Calculated properties

| crystal | space group | theory | net moment [μB per atom] |
|---|---|---|---|
| ordered Be<sub>2</sub>GaGe<sub>1.5</sub>Si<sub>0.5</sub>N<sub>5</sub> | P2<sub>1</sub> | r²SCANh | 0.0 |